First-principles data

| formula | symmetry | system | functional | remark | result |
|---|---|---|---|---|---|
| amorphous oxide with a metal composition of In:Ga:Zn = 1:3:2 | - | O atom (of a hydroxyl; neighbours Zn at 2.01 Å (which has 4 O), In at 2.21 Å (5 O), Zn at 2.23 Å (4 O); H at 0.971 Å; 0.97 Å from the defect) at interstitial H (charge +1; as a hydroxyl; nearest metals Zn at 2.4 Å, In at 2.5 Å, Zn at 2.6 Å, Ga at 2.8 Å and Zn at 3.5 Å), 1 eV broadening, energy scale calibrated to ZnO's measured peak | LAK with a full core hole on r²SCAN geometries | such values missed their lab check; a learned potential made the glass | E_onset (O K-edge, σ = 0.25 Mb) 533.38 eV; O K-edge absorption centroid position in the 528–548 eV window 539.27 eV; photon energy of the 1st of 3 absorption maxima at the oxygen K edge 535.0 eV; photon energy of O K-edge absorption peak 2 of 3 539.7 eV; position of the 3rd of 3 oxygen K-edge X-ray absorption peaks 542.4 eV |
| reaction Ir(acac)3(g) + 3/2 SiH4(g) → Ir(s) + 3/2 SiH3OC(CH3)(CHC(CH3)(O))(g) + 3 C2H4(g) + 3/2 CO2(g) | - | acac: acetylacetonate | ωB97M(2) with measured sublimation enthalpies | the same calculation in ωB97M-V missed its lab check | Δ_rH(298 K) 0.82 eV |
| SiH₃SiH₂SiH₂ on the CH₃-modified TaSi₂(10-12) slab (silicon termination, initial CH₃ surface density 7.9 per nm²) | - | 1.53 nm² cell | RPBE//rev-vdW-DF2 | the same calculation in rev-vdW-DF2 missed its lab check on clean surfaces; the surface itself rearranges; the layer rearranges into a higher form than its reference, and a lower one may exist; an adsorbed state may be short-lived; the layer has a lower arrangement that the search missed | change in E_ads with respect to the pristine surface (positive = less strongly bound) 1.74 eV |
| orthorhombic Nb₃B₄ | Immm, #71 | - | HSE06 | not checked against measurements | A_FS (sum of spin-up and spin-down) 28.6 Å⁻²; average carrier speed at the Fermi level 8.21 ×10⁵ m/s; density of states at the Fermi level 0.239 states/(eV atom) |